DFT results

- amorphous SiO2 with 1.4 free OH per nm², ligand transfer O* + BBr3 → O-BBr2* + Br*, which hands Br to a top Si atom (originally bonded to 4 O), 1.45 nm² cell: r²SCAN+rVV10 (remark: one patch of a glass that a learned potential made; the site is in a strained three-membered ring; the surface is metastable, as it has a lower form) length of the Br–Si bond formed in the reaction, in the product geometry 2.25 Å, length of the B–O bond formed in the reaction, in the product geometry 1.32 Å